monoclinic La4Ti3O12 [P2_1/c], ion: Cu, by: interstitial, directions: 1; a search for hops corrected in HSE06 (with a learned potential, which alone relaxed some or all structures); Em (Cu_i, lowest-barrier path, HSE06): 2.83 eV
cubic pyrochlore yttrium pyrogermanate, ion: Cu, by: interstitial, directions: 1; a search for hops corrected in HSE06 (with a learned potential, which alone relaxed some or all structures); Em (Cu_i, lowest-barrier path, HSE06): 2.02 eV